| compound | case | method | remark | result |
|---|---|---|---|---|
| rutile TiO2 with 1 Al for Ti and 1 interstitial H in 8 formula units | lowest arrangement found, (110) film at +2% biaxial strain, space group P1 | DFT-PBEsol | not checked against measurements | wavenumber of the lowest-lying optic mode at the Brillouin-zone centre (25-atom cell, no LO–TO splitting) 65 cm⁻¹; highest zone-centre optical phonon frequency in the 25-atom cell without LO-TO splitting 3263 cm⁻¹ |
| Zr-substituted perovskite BaTiO3 (3 Zr on Ti sites per 8 formula units) | space group Cm, single quasi-random configuration, relaxed stress-free cell | DFT-PBEsol | not checked against measurements | wavenumber of the lowest-lying optic mode at the Brillouin-zone centre (40-atom cell, no LO–TO splitting) 72 cm⁻¹; highest zone-centre optical phonon frequency in the 40-atom cell without LO-TO splitting 827 cm⁻¹ |
| SrTiO3 (perovskite, 8 f.u.) with Ta-for-Ti substitution (×2) and Sr vacancy (×1) | space group P2, fully optimized lattice, most stable atomic arrangement found | DFT-PBEsol | not checked against measurements | wavenumber of the lowest-lying optic mode at the Brillouin-zone centre (39-atom cell, no LO–TO splitting) 50 cm⁻¹; highest zone-centre optical phonon frequency in the 39-atom cell without LO-TO splitting 869 cm⁻¹ |
| rutile-type TiO2 | P42/mnm phase, (001) film, biaxial strain of -0.5% | DFT-PBEsol | not checked against measurements; its symmetry isn't settled | wavenumber of the lowest-lying optic mode at the Brillouin-zone centre (24-atom cell, no LO–TO splitting) 16 cm⁻¹; highest zone-centre optical phonon frequency in the 24-atom cell without LO-TO splitting 803 cm⁻¹ |
| Ba-substituted perovskite SrTiO3 (1 Ba on Sr sites per 4 formula units) | (001) film clamped to the lattice of SrRuO3, space group Pm | DFT-PBEsol | not checked against measurements; for one orientation of the dopants | wavenumber of the lowest-lying optic mode at the Brillouin-zone centre (20-atom cell, no LO–TO splitting) 34 cm⁻¹; highest zone-centre optical phonon frequency in the 20-atom cell without LO-TO splitting 817 cm⁻¹ |
| rutile TiO2 with 1 Al for Ti and 1 F for O in 8 formula units | lowest arrangement found, (101) film clamped to the lattice of MoO2, space group P1 | DFT-PBEsol | not checked against measurements; for one orientation of the dopants | wavenumber of the lowest-lying optic mode at the Brillouin-zone centre (24-atom cell, no LO–TO splitting) 56 cm⁻¹; highest zone-centre optical phonon frequency in the 24-atom cell without LO-TO splitting 783 cm⁻¹ |
| rutile TiO2 with 3 Si for Ti in 8 formula units | one quasi-random cell, stress-free, space group P-1 | DFT-PBEsol | not checked against measurements; functionals give different space groups | wavenumber of the lowest-lying optic mode at the Brillouin-zone centre (24-atom cell, no LO–TO splitting) 109 cm⁻¹; highest zone-centre optical phonon frequency in the 24-atom cell without LO-TO splitting 851 cm⁻¹ |
| rutile-type TiO2 | epitaxial (111) film with 25% of the strain needed to match WO2, C2/c symmetry | DFT-PBEsol | not checked against measurements | wavenumber of the lowest-lying optic mode at the Brillouin-zone centre (24-atom cell, no LO–TO splitting) 35 cm⁻¹; highest zone-centre optical phonon frequency in the 24-atom cell without LO-TO splitting 785 cm⁻¹ |
| (110) superlattice composed of the perovskites SrTiO3 and BaZrO3 | 3 and 1 cation planes in turn, stress-free, space group Pmc21 | DFT-PBEsol | not checked against measurements; its symmetry isn't settled | wavenumber of the lowest-lying optic mode at the Brillouin-zone centre (40-atom cell, no LO–TO splitting) 23 cm⁻¹; highest zone-centre optical phonon frequency in the 40-atom cell without LO-TO splitting 828 cm⁻¹ |
| rutile TiO2 with 1 Be for Ti and 2 interstitial H in 8 formula units | lowest arrangement found, stress-free, space group P1 | DFT-PBEsol | not checked against measurements; the rutile cell is partly reconstructed | wavenumber of the lowest-lying optic mode at the Brillouin-zone centre (26-atom cell, no LO–TO splitting) 86 cm⁻¹; highest zone-centre optical phonon frequency in the 26-atom cell without LO-TO splitting 3385 cm⁻¹ |
| perovskite compound SrTiO3 | C2/m phase, (111) film, biaxial strain of -3% | DFT-PBEsol | not checked against measurements | wavenumber of the lowest-lying optic mode at the Brillouin-zone centre (20-atom cell, no LO–TO splitting) 49 cm⁻¹; highest zone-centre optical phonon frequency in the 20-atom cell without LO-TO splitting 857 cm⁻¹ |
| perovskite compound LaScO3 | P21/c phase, (111) film, biaxial strain of +2% | DFT-PBEsol | not checked against measurements | wavenumber of the lowest-lying optic mode at the Brillouin-zone centre (20-atom cell, no LO–TO splitting) 88 cm⁻¹; highest zone-centre optical phonon frequency in the 20-atom cell without LO-TO splitting 640 cm⁻¹ |